First-principles data

## amorphous SiO2 with 4.1 OH per 100 Å² of surface, reaction O-H* + HfCp(NMe2)3 → O-Hf(C5H5)(NMe2)2* + HNMe2 (HfCp(NMe2)3 = (cyclopentadienyl)tris(dimethylamido)hafnium) at a full inhibitor layer of HCOOH (bound by HCOOH + OH* → CHO2* + H2O; 4.1 per nm²), less one molecule per cell,, 1.45 nm² surface unit cell
rev-vdW-DF2//r2SCAN+rVV10 results
remark: not checked against measurements; from a constrained structure, not a true saddle; one patch of a glass that a learned potential made; other bonds change too; the slab has a lower form
apparent activation energy relative to the separated reactants: -1.31 eV
ΔETS, inhibited minus uninhibited surface, each at its best site: 0.15 eV

## a-Si3N4 with 4.3 NH2/nm² and 4.3 NH/nm², reaction [C4H11N]* + HfCl4 → [C4H11N]·HfCl4 at a full inhibitor layer of butylamine (bound by BuNH2 → C4H11N*; 1.7 per nm²), less one molecule per cell,, 1.16 nm² surface unit cell
ωB97M-V//r2SCAN+rVV10 results
remark: not checked against measurements; its edge-sharing tetrahedra may be unusually reactive; one patch of a glass that a learned potential made; the reference layer relaxed to a lower form; the slab has a lower form
apparent activation energy relative to the separated reactants: -0.60 eV
reaction barrier from the adsorbed state: 2.33 eV
reaction energy with the products still adsorbed, referenced to the separated reactants: -0.76 eV
ΔE_rxn (separated reactants → separated products): 0.69 eV